First-principles data

When TiW2MoS8 (P3m1) is calculated with PET-OMat-S (machine-learned potential) (remark: doubtful: it includes the strain energy of another functional's geometry), the formation energy is -0.9 eV/atom.